Simulation summary

compound	system	functional	remark	result
(101) surface of α-cristobalite SiO₂ with 4.9 Q³ silanols/nm²	loss peak (mostly the bend of OH bonded to Hf and Si) in the infrared difference spectrum (after less before, reacting groups only, field normal to the surface, 20 cm-1 line width) of the step O-HfBr3* + H2O → O-HfBr2(OH)* + HBr (earlier: HfBr4 binds at O-H and loses Br as HBr), 1.6 nm² surface cell	r²SCAN+rVV10	such values missed their lab check in r2SCAN+rVV10; the product may have lower forms	harmonic wavenumber 1151 cm-1
adsorbate-free Ru(0001)	gain peak (mostly the antisymmetric deformation of CH3 bonded to Pt) in the infrared difference spectrum (after less before, reacting groups only, field normal to the surface, 20 cm-1 line width) of the step Pt(MeCp)Me3 → C9H15Pt* + H* (Pt(MeCp)Me3 dissociates at a C-H bond of the ring's methyl), 1.0 nm² surface cell	r²SCAN+rVV10	such values missed their lab check in r2SCAN+rVV10; the product may have lower forms	harmonic wavenumber 1446 cm-1
adsorbate-free Mo(110)	band of the symmetric N-C stretch of CH3 bonded to N (one mode per cell) at the reacting site before the step NMe2* → MeN=CH2* + H* (earlier: NMe2 is adsorbed alone), 1.1 nm² surface cell	rev-vdW-DF2	such values missed their lab check in r2SCAN+rVV10	harmonic wavenumber 893 cm-1
OH/H-terminated Si(100)-(2×1) (one of each per dimer, all OH on the same side of the dimer row)	band of the antisymmetric Mo-O stretch of O bonded to Mo and Si (mixed with the Si-O stretch of O bonded to Mo and Si; one mode per cell) at the reacting site after the step O-H* + O-MoO2Cl* → (O)2MoO2* + HCl (earlier: MoO2Cl2 binds at O-H and loses Cl as HCl), 1.2 nm² surface cell	r²SCAN+rVV10	the product may have lower forms	harmonic wavenumber 627 cm-1; harmonic wavenumber with D in place of H 627 cm-1
amorphous Si₃N₄ surface terminated with 4.3 NH₂ and 4.3 NH groups per nm²	band of the N-H stretch of NH bonded to two Si (one mode per cell) at the reacting site before the step N-H* + SiMe3(NMe2) → N-SiMe3* + HNMe2, 1.2 nm² surface cell	rev-vdW-DF2	such values missed their lab check in r2SCAN+rVV10; one small patch, and a learned potential made the glass	harmonic wavenumber 3448 cm-1
OH-terminated α-Al₂O₃(0001) with 15.3 bridging OH nm⁻²	gain peak (mostly the C-H stretch of CH bonded to two C and Ru) in the infrared difference spectrum (after less before, reacting groups only, field normal to the surface, 20 cm-1 line width) of the step Ru(chd)(CO)3 → Ru(chd)(CO)2* + CO (chd = 1,3-cyclohexadiene), 1.4 nm² surface cell	r²SCAN+rVV10	such values missed their lab check in r2SCAN+rVV10; the product may have lower forms	harmonic wavenumber 3111 cm-1